Calculated properties

* β-Si$_3$N$_4$(0001) with 6.0 NH$_2$/nm² and 6.0 NH/nm², band of the Si-N stretch of NH2 bonded to Si (mixed with the motion of the slab's own bonds; 6 modes per cell) at the reacting site after the step N-H* + MoF6 → N-MoF5* + HF, simulation cell of 1.5 nm²: GGA-PBEsol (remark: such values missed their lab check in r2SCAN+rVV10; other bonds also changed, which the equation doesn't show; the product may have lower forms) intensity-weighted band centre (harmonic) 850 cm^-1